DFT results

Q: What does r2SCAN give for CoPd17Si9 (Amm2) (remark: the magnetic order is undecided)?
A: The maximum local magnetic moment is 1.94 μ_B, the spontaneous magnetization is 0.06 T, the Fermi-level spin polarization magnitude is 4 % and the energy of the lowest non-ferromagnetic order relative to the ferromagnetic state is 1 meV per magnetic atom.